Calculated properties

crystal & case & method & remark & mean hop length along the easiest endless path [Å] \\
\hline
an extra B atom in amorphous Ti35Al15N50 & mean over cells & r2SCAN on a learned potential's geometries & a learned potential made the glass & 1.1 \\
an extra Ar atom in amorphous Ru50Ta50 & mean over cells & r2SCAN on a learned potential's geometries & the chain of hops may not join up in DFT; a learned potential made the glass & 1.8 \\